Crystal, Symmetry, Case, Theory, Remark, Result
MnFeCo3Pd3, P4mm, -, PET-OMat-S (machine-learned potential), without LO-TO splitting, highest-frequency Γ mode without LO–TO splitting 248 cm-1
Al4P3As, No. 38, cell parameters taken from Ga4P3As, MACE-MPA-0+D3(BJ) (machine-learned potential), -, modulus of rigidity (Hill average) 41.68 GPa; E_Hill 109.4 GPa; ν (Hill average) 0.312; longitudinal wave speed cL in a polycrystal 7.458 km/s; transverse acoustic velocity vT in polycrystalline form 3.898 km/s; θD from elastic constants 471.6 K